{"formula": "gas-phase dissociative ionization e⁻ + SiH2(PMe3) → SiH(PMe3) + H⁺ + 2 e⁻", "xc": "r²SCAN-D4//ωB97X-D3(BJ)", "remark": "not checked against measurements", "thermochemical threshold Eth(0 K) [eV]": 16.70}
{"formula": "gas-phase ion-pair formation e⁻ + In(hmds) → In⁺ + hmds⁻ + e⁻", "case": "hmds: bis(trimethylsilyl)amido", "xc": "PBE0-D3(BJ)//ωB97X-D3(BJ)", "remark": "not checked against measurements", "thermochemical threshold Eth(0 K) [eV]": 6.78}
{"formula": "gas-phase dissociative electron attachment e⁻ + Rh(iPr-amd)(CO)2 → Rh(CO)2 + iPr-amd⁻", "case": "iPr-amd: N,N'-diisopropylacetamidinato", "xc": "PBE0-D3(BJ)//ωB97X-D3(BJ)", "remark": "not checked against measurements", "thermochemical threshold Eth(0 K) [eV]": 2.11}
{"formula": "gas-phase electron–TaClBr4 collision process yielding the TaBr4⁺ fragment ion, a neutral Cl atom and 2 free electrons", "xc": "PBE0-D3(BJ)//ωB97X-D3(BJ)", "remark": "not checked against measurements", "thermochemical threshold Eth(0 K) [eV]": 10.42}
{"formula": "gas-phase dissociative electron attachment e⁻ + AlH(OSiMe3) → AlH⁻ + OSiMe3", "xc": "PBE0-D3(BJ)//ωB97X-D3(BJ)", "remark": "not checked against measurements", "thermochemical threshold Eth(0 K) [eV]": 3.93}
{"formula": "O⁺ fragment ion production via e⁻ + CrO3 → CrO2 + O⁺ + 2e⁻ in the gas phase", "xc": "CCSD(T)//ωB97X-D3(BJ)", "remark": "not checked against measurements; some of this molecule's thresholds have a large triples correction", "thermochemical threshold Eth(0 K) [eV]": 18.38}
{"formula": "HCO⁻ + Cl dissociation channel of electron attachment to an isolated HCOCl molecule", "xc": "ωB97M-V//ωB97X-D3(BJ)", "remark": "not checked against measurements", "thermochemical threshold Eth(0 K) [eV]": 3.19}
{"formula": "the gas-phase dissociative ionization e⁻ + TiF2Cl2 → TiF2Cl + Cl⁺ + 2 e⁻", "xc": "CCSD(T)//ωB97X-D3(BJ)", "remark": "not checked against measurements; some of this molecule's thresholds have a large triples correction", "thermochemical threshold Eth(0 K) [eV]": 16.89}
{"formula": "gas-phase electron–NFCl2 collision process yielding the NFCl⁺ fragment ion, a neutral Cl atom and 2 free electrons", "xc": "r²SCAN-D4//ωB97X-D3(BJ)", "remark": "not checked against measurements", "thermochemical threshold Eth(0 K) [eV]": 12.17}
{"formula": "gas-phase DEA pathway from SbH2(SiH3) to the fragment anion SiH3⁻ and its neutral counterpart SbH2", "xc": "CCSD(T)//ωB97X-D3(BJ)", "remark": "not checked against measurements", "thermochemical threshold Eth(0 K) [eV]": 1.03}
{"formula": "the gas-phase dissociative ionization e⁻ + GaMe2(CH2SiMe3) → GaMe2⁺ + CH2SiMe3 + 2 e⁻", "xc": "ωB97M-V//ωB97X-D3(BJ)", "remark": "not checked against measurements", "thermochemical threshold Eth(0 K) [eV]": 9.19}
{"formula": "H⁺ fragment ion production via e⁻ + VH3 → VH2 + H⁺ + 2e⁻ in the gas phase", "xc": "r²SCAN-D4//ωB97X-D3(BJ)", "remark": "not checked against measurements", "thermochemical threshold Eth(0 K) [eV]": 15.91}